HSE06 run on NbW4CrN6 (space group P-6m2), spins alternating (0001) planes finished: average volume per atom = 10.2 A^3/atom
r2SCAN run on tetragonal CaAuGa6 (space group P4/mmm), at 5 GPa finished: average volume per atom = 18.2 A^3/atom